With r²SCAN, we obtain for YPdAg2 (I4/mmm) a Drude plasma frequency of 4.73 eV, a square root of the mean-square Fermi velocity of 7.11 ×10⁵ m/s, an interconnect figure of merit ρλ of 17.1 ×10⁻¹⁶ Ω m², a minimum plasma frequency of 4.04 eV, a ħω_p (max) of 5.04 eV and a ρλ product along the best axis of 15.5 ×10⁻¹⁶ Ω m².